Simulation summary

[MS-B86bl] Au2SnSb2 (space group R-3m) (remark: doubtful: it includes the strain energy of another functional's geometry): E_form = -0.12 eV per atom
[r²SCAN+D3(BJ)-ATM] tetragonal SrInN (space group P4/nmm): E_form = -0.65 eV per atom
[PBEsol] MnFe2Ga (space group Immm): E_form = -0.05 eV per atom
[r2SCAN] Ir2Co3 (space group I4/mmm) (remark: doubtful): E_form = 0.04 eV per atom
[HSE06] orthorhombic Cu4ZnHgSn2Se4Te4 (space group Amm2) (remark: doubtful: it includes the strain energy of another functional's geometry): E_form = -0.36 eV per atom
[PBEsol+D3(BJ)] monoclinic CsTlTeSe2 (space group C2/m) (remark: doubtful: it includes the strain energy of another functional's geometry): E_form = -0.54 eV per atom
[r2SCAN] cubic KLi7O4 (space group P-43m): E_form = -1.65 eV per atom
[r2SCAN] monoclinic Hf4Zn2In5 (space group P2/m): E_form = -0.26 eV per atom